Computed values

We ran HSE06 on r²SCAN geometries on a Ga atom (neighbours O at 1.83, 1.84, 1.86 and 1.88 Å; nearest metal Zn at 2.99 Å; 3.95 Å from the defect) at an O vacancy (charge +1; the missing O was bonded to 2 Ga and 1 Zn; nearest metals Ga at 1.6 Å, Zn at 1.7 Å, Ga at 2.1 Å, Zn at 3.6 Å and Zn at 3.6 Å) in amorphous InGaZnO4 (cooled at 3 K/ps) (remark: a learned potential made the glass; this form is never the stable one in HSE06) and found that its site-projected s spin magnetisation (PAW sphere) is 0.002 electrons, its p-orbital spin population in the atom's PAW sphere is 0.003 electrons and its d component of the site-projected spin magnetisation (PAW sphere) is 0.001 electrons.